r2SCAN predicts that Se replacing Sb (Se(Sb)) in Al₂AsSb in C2/m (1 in 18) (remark: doubtful: it includes the strain energy of another functional's geometry) has a substitutional energy of -1.53 eV. optPBE-vdW predicts that Fe replacing Ga (Fe(Ga)) (next to 1 In, 1 S and 2 Se) in a sheet of InGa₃Se₃S (1 in 12) has a net spin magnetisation per cell of 3 μ_B and a largest local spin magnetic moment μ_spin of 2.766 μ_B. PBEsol gives Pd₃Bi(100) surface in Pmma (11.7 Å film) a surface energy σ of 1.06 J/m^2. vdW-DF3-opt2 gives the (110) surface of Rb4Hg2O in C2/m (12.4 Å film) an electron work function of 2.16 eV. LDA predicts that LiMgN(110) surface in F-43m (8.8 Å film) has an ionisation energy of 4.36 eV. Stillinger-Weber (force field) predicts that Cd₂Zn₃S₄Se in Imm2 has an average volume per atom of 22.3 Å^3/atom. LDA predicts that Hf₃C in P6₃22 has a density of electronic states g(E) within roughly 0.4 eV on either side of the Fermi level of 0.888 states/eV per atom. HSE06 predicts that the (001) surface of La2I5 in P21/m (14.7 Å film) (remark: doubtful: this k-mesh is coarse for a metal) has an electron work function of 3.97 eV. HSE06 gives HfZr₄C₅ in I4/mmm a density of electronic states g(E) within roughly 0.2 eV on either side of the Fermi level of 0.094 states/eV per atom. r²SCAN+rVV10 predicts that Sn replacing Si (Sn(Si)) (site 5 of 5) in triclinic CaSi₂O₅ (1 in 8) has a substitutional energy of 5.47 eV. r2SCAN gives the (100) surface of LaAu2Zn2 in I4/mmm (6.1 Å film) an average nearest-neighbor distance of 2.708 Å, a separation of the film's two opposite outermost atomic planes of 4.024 Å and a shortest interatomic distance of 2.591 Å. HSE06 predicts that Ta replacing Ni (Ta(Ni)) in spinel Ni₂GeO₄ (1 in 8) (remark: doubtful: the moment doesn't fit the electron count, so bands are partly filled on this k-mesh) has a calculated widest band gap in the vicinity of the Fermi level of 0.268 eV, a calculated gap between the highest occupied and lowest unoccupied levels of 0.000 eV, a net spin magnetisation per cell of 12 μ_B and a largest local spin magnetic moment μ_spin of 1.739 μ_B.